First-principles data

Al5 Cu2 Ni1 Pt2 in Cm, no. 8; EAM (force field) (remark: doubtful: it relaxed to a cell whose proportions differ from the given one's by over 8%); lowest optical phonon frequency at Γ (imaginary shown as negative) -46.78 1/cm
Mg4 Sr3 Y1 in P4/mmm, no. 123; r2SCAN meta-GGA; formation energy per atom -0.05 eV atom⁻¹
Ba1 La1 O6 Ru2 in P4/mmm, no. 123, keeping the BaLaFe2O6 lattice; PBEsol+DMFT; highest long-lived on-site d-electron moment in the paramagnetic (PM) phase 0.681 μB; highest instantaneous on-site magnetic moment of the d electrons 1.548 μB; mass enhancement factor 1.771
Nb1 S4 V1 in C2/m, no. 12; r2SCAN+D3(BJ); volume 18.5 Å³ per atom
Bi2 O4 Sr1 in R-3m, no. 166; PET-MAD-S 1.6+D3(BJ) (machine-learned potential); elastic constant C11 120.8 GPa; elastic constant C12 106.8 GPa; elastic constant C13 21.97 GPa; elastic constant C33 55.66 GPa; elastic constant C44 -5.33 GPa
Al1 Ga1 In1 P3 in P3m1, no. 156; GFN1-xTB (tight binding) (remark: without LO-TO splitting); highest-frequency Γ mode without LO–TO splitting 389 1/cm
Ga1 Pt6 Sn1 in Fm-3m, no. 225; r2SCAN meta-GGA; volume 15.7 Å³ per atom
Na2 Se5 in C2/m, no. 12; DFT (PBEsol); lowest optical phonon frequency at Γ (imaginary shown as negative) 41.66 1/cm